{"formula": "trigonal diniobium nitride", "sg": "P3̄1m, No. 162", "case": "Ru in solid solution, chemical potentials bounded by the elemental phases or spontaneous vacancy formation, competing compounds not considered", "xc": "PBEsol on r2SCAN geometries", "remark": "the same calculation in r2SCAN missed its lab check; this route is in doubt", "equilibrium activation energy of diffusion by Nb vacancies, from its most stable site (Nb-rich) [eV]": 5.85, "equilibrium activation energy of diffusion by Nb vacancies, from its most stable site (N-rich) [eV]": 4.25}
{"formula": "hexagonal niobium mononitride", "sg": "P6̄m2, No. 187", "case": "Ru in solid solution, chemical potentials bounded by the elemental phases or spontaneous vacancy formation, competing compounds not considered", "xc": "PBEsol on r2SCAN geometries", "remark": "the same calculation in r2SCAN missed its lab check", "equilibrium activation energy of diffusion by Nb vacancies, from its most stable site (Nb-rich) [eV]": 5.92, "equilibrium activation energy of diffusion by Nb vacancies, from its most stable site (N-rich) [eV]": 3.26}
{"formula": "NbC", "sg": "Fm-3m", "case": "dissolved Al, rich limits set by the pure elements or spontaneous vacancies, ignoring other compounds", "xc": "optB86b-vdW on r2SCAN geometries", "remark": "the same calculation in r2SCAN missed its lab check; this route is in doubt", "equilibrium activation energy of diffusion by Nb vacancies, from its most stable site (Nb-rich) [eV]": 8.28, "equilibrium activation energy of diffusion by C vacancies, from its most stable site (Nb-rich) [eV]": 5.87, "equilibrium activation energy of diffusion by Nb vacancies, from its most stable site (C-rich) [eV]": 8.15, "equilibrium activation energy of diffusion by C vacancies, from its most stable site (C-rich) [eV]": 6.25}